DFT results

LDA gives CuO in P42/mmc a density of states within about 0.2 eV of the Fermi level of 0.552 states/eV per atom and a mean Fermi velocity of 3.016 10⁵ m/s.
LDA gives PbIrPAs in P3m1 (+1% biaxial strain in the (0001) plane) a density of states within about 0.2 eV of the Fermi level of 0.413 states/eV per atom and a mean Fermi velocity of 6.472 10⁵ m/s.
PBE predicts that PdZrSi2 in Pmn21 has a density of states within about 0.2 eV of the Fermi level of 0.270 states/eV per atom.
SCAN predicts that VHfCN in R3m has a density of states within about 0.2 eV of the Fermi level of 0.439 states/eV per atom and a mean Fermi velocity of 4.112 10⁵ m/s.
LDA predicts that alpha-SnO in P4/nmm (-0.75% biaxial strain in the (001) plane) has a density of states within about 0.2 eV of the Fermi level of 0.039 states/eV per atom, an energy relative to the unstrained cell of 1.078 meV/atom and a mean in-plane stress, positive in tension of -1.361 GPa.
r²SCAN predicts that Sn8AuSb in C222 (at 8 GPa) has a density of states within about 0.2 eV of the Fermi level of 0.461 states/eV per atom.
LAK gives ScBe2 in Fd-3m (at 9 GPa) (remark: doubtful) a density of states within about 0.2 eV of the Fermi level of 0.365 states/eV per atom.
LDA gives Sb4S3Te3 in Immm a density of states within about 0.2 eV of the Fermi level of 0.604 states/eV per atom.
r²SCAN gives TaNbSi in Ima2 a density of states within about 0.2 eV of the Fermi level of 0.570 states/eV per atom.
r²SCAN predicts that VNbTi2Si4 in Pmmm has a density of states within about 0.2 eV of the Fermi level of 0.501 states/eV per atom.
SCAN predicts that hcp Ag has a density of states within about 0.2 eV of the Fermi level of 0.279 states/eV per atom and a mean Fermi velocity of 13.60 10⁵ m/s.
PBEsol predicts that NiMnCoFe in Pmmm has a density of states within about 0.2 eV of the Fermi level of 1.401 states/eV per atom, a mean Fermi velocity of 2.450 10⁵ m/s, a spin polarisation near the Fermi level of 37.70 % and a largest spin moment on one atom of 1.648 μB.
LDA gives MnFePtCo5 in Pmmm a density of states within about 0.2 eV of the Fermi level of 1.779 states/eV per atom, a spin polarisation near the Fermi level of 18.14 % and a largest spin moment on one atom of 2.373 μB.
PBEsol gives PtLi2 in P63/mmc a density of states within about 0.2 eV of the Fermi level of 0.151 states/eV per atom, an elastic constant C11 of 118.0 GPa, an elastic constant C12 of 55.86 GPa, an elastic constant C13 of 17.69 GPa, an elastic constant C33 of 127.3 GPa and an elastic constant C44 of -0.83 GPa.
optB88-vdW gives Bi2FeCr in P-3m1 (on the lattice of CrFeSb2) a density of states within about 0.2 eV of the Fermi level of 0.721 states/eV per atom, a mean Fermi velocity of 3.606 10⁵ m/s, a spin polarisation near the Fermi level of 32.19 % and a largest spin moment on one atom of 2.581 μB.
LDA gives MnP-type CrP in Pnma (-0.75% biaxial strain in the (001) plane) a density of states within about 0.2 eV of the Fermi level of 0.796 states/eV per atom, an energy relative to the unstrained cell of 1.784 meV/atom and a mean in-plane stress, positive in tension of -3.296 GPa.
LDA gives PdFe7 in Cmmm (+2% uniaxial strain along [100], other dimensions held) a density of states within about 0.2 eV of the Fermi level of 0.948 states/eV per atom, a spin polarisation near the Fermi level of -5.62 % and a largest spin moment on one atom of 2.733 μB.
PBE predicts that L12 Cu3Pt has a density of states within about 0.2 eV of the Fermi level of 0.444 states/eV per atom, a Drude plasma energy (mean over directions) of 6.510 eV and a resistivity times mean free path, ρλ (mean over directions) of 9.017 10⁻¹⁶ Ω m².
LDA gives WNbCa2O6 in P4/m (at 8 GPa) a density of states within about 0.2 eV of the Fermi level of 0.276 states/eV per atom.
RPBE gives SnMnSe3 in R3 (spins ferromagnetic) a density of states within about 0.2 eV of the Fermi level of 0.409 states/eV per atom, a spin polarisation near the Fermi level of 12.34 % and a largest spin moment on one atom of 3.930 μB.
PBE+rVV10L predicts that InNaO in P4/mmm (+2.4% biaxial strain in the (001) plane, other dimensions held) has a density of states within about 0.2 eV of the Fermi level of 0.224 states/eV per atom, a mean Fermi velocity of 5.300 10⁵ m/s, an energy relative to the unstrained cell of 4.812 meV/atom and a mean in-plane stress, positive in tension of 1.869 GPa.
PBE gives CaF2-type CoSi2 (+1.5% shear strain between [001] and [110]) a density of states within about 0.2 eV of the Fermi level of 0.353 states/eV per atom, a mean Fermi velocity of 7.287 10⁵ m/s, an energy relative to the unstrained cell of 0.858 meV/atom and a shear stress of 1.421 GPa.
r²SCAN predicts that beta-Sn in I41/amd has a density of states within about 0.2 eV of the Fermi level of 0.448 states/eV per atom and a mean Fermi velocity of 13.26 10⁵ m/s.
PBEsol gives NiRu3Si4 in Pm (-1.2% biaxial strain in the (100) plane) a density of states within about 0.2 eV of the Fermi level of 0.399 states/eV per atom, an energy relative to the unstrained cell of 4.334 meV/atom and a mean in-plane stress, positive in tension of -4.414 GPa.